Computed values

Within EAM (force field), Pd7Au5 (C2/m) is found to have a bulk modulus of 176 GPa.

Ca3Ga4Si2 (C2/m) was studied in PET-MAD-S 1.6 (machine-learned potential), where its energy of formation equals -0.57 eV/atom.

Within r2SCAN+rVV10, a nanosheet of rhombohedral CrCl3 (2-layer-thick film) (remark: doubtful) is found to have a mean electron mass of 5.13 m_e.

Within DFT (r2SCAN), a neutral Ge antisite on the Te site (GeTe) in PdGeTe (P213) (24-atom host supercell) is found to have a density of states within about 0.4 eV of the Fermi level of 0.342 states/eV per atom.

Within r2SCAN+D3(BJ), the (10-10) surface of V2W (P-3m1) (14.7 Å film) is found to have a surface energy of 3.73 J/m2.

Within hybrid DFT (HSE06), RhPt2Zn4 (I4/mmm) (remark: doubtful: it relaxed to a cell whose proportions differ from the given one's by over 8%) is found to have a density of states within about 0.4 eV of the Fermi level of 0.295 states/eV per atom.

Within hybrid DFT (HSE06), SrRhBi (P21/m) (remark: doubtful: it includes the strain energy of another functional's geometry) is found to have an energy of formation of -0.67 eV/atom.

Within DFT (PBEsol), LaY6LuSi8 (Cm) is found to have a longitudinal speed of sound in a polycrystal of 5.763 km/s, a transverse speed of sound in a polycrystal of 3.458 km/s and an elastic Debye temperature of 410.0 K.

Within GFN1-xTB (tight binding), GaAl2P2As (I-4m2) is found to have a shear modulus (Hill average) of 34.69 GPa, a Young's modulus (Hill average) of 89.02 GPa, an elastic constant C11 of 122.2 GPa, an elastic constant C12 of 30.07 GPa, an elastic constant C13 of 52.94 GPa and an elastic constant C33 of 98.91 GPa.

An Ag-for-Li substitution (AgLi) (site 2 of 2) in hexagonal LiO (sublattice concentration 1/16) was studied in DFT (PBEsol), where its substitution energy equals 5.84 eV.

Within BEEF-vdW, the AcZn2VN4 (100) surface (I-42m) (5.3 Å thin film) is found to have an ionization energy of 4.85 eV.

Within DFT (r2SCAN), the Co2Ni3Al2 (110) surface (C2/m) (9.8 Å thin film) (remark: doubtful) is found to have a work function of 4.38 eV.

Sr2IrCd2 (C2/m) was studied in optB88-vdW (remark: doubtful: it includes the strain energy of another functional's geometry), where its energy of formation equals -0.29 eV/atom.

Within r2SCAN+rVV10, TiPd7 (C2/m) is found to have a density of states within about 0.4 eV of the Fermi level of 0.807 states/eV per atom.

the Nb4B2SnAs (11-20) surface (P-6m2) (5.0 Å thin film) was studied in hybrid DFT (HSE06), where its density of states within about 0.2 eV of the Fermi level equals 0.362 states/eV per atom.

A vanadium-for-Ta substitution (site 1 of 2) in Hf3Ta2NbC6 (P3m1) (sublattice concentration 1/6) was studied in DFT (PBEsol), where its density of states within about 0.4 eV of the Fermi level equals 0.273 states/eV per atom.

A neutral S vacancy (VS) in ordered MgS0.25Te0.75 (Pmm2) (32-atom host supercell) was studied in DFT (r2SCAN), where its computed widest gap near the Fermi level equals 1.771 eV and its computed gap between filled and empty levels equals 1.771 eV.

Within GFN1-xTB (tight binding), a neutral native Si interstitial (Si_i) in SnGeSi4N8 (I-4) (56-atom host supercell) is found to have a computed widest gap near the Fermi level of 1.088 eV and a computed gap between filled and empty levels of 1.088 eV.

Within r2SCAN+rVV10, the (100) surface of Mg2AgAlS4 (I-42m) (5.7 Å film) is found to have a surface energy of 1.03 J/m2.

SrMgZn2Ge2 (P-3m1) was studied in DFT (PBEsol), where its energy of formation equals -0.35 eV/atom.

A neutral Li vacancy in LiGaO2 (I-42d) (32-atom cell) was studied in DFT (r2SCAN), where its mean outward shift of the defect site's first shell of neighbours equals 0.143 Å and its largest shift of a host atom equals 0.148 Å.

Ag substituting for Ir in Zr3Fe2Ir (P4/mmm) (1 in 4) was studied in DFT (PBEsol), where its density of states within about 0.4 eV of the Fermi level equals 0.722 states/eV per atom, its spin polarisation near the Fermi level equals 22.42 %, its net spin moment of the cell equals 3.385 μB and its largest spin moment on one atom equals 0.848 μB.

The (101) surface of Pd5Ni (P4/mmm) (5.3 Å film) was studied in WC, where its net moment equals 0.35 μB/atom.

Within HISS, the Sr2CaIn2As4 (010) surface (C2/m) (8.5 Å thin film) is found to have a computed band gap of 0.36 eV.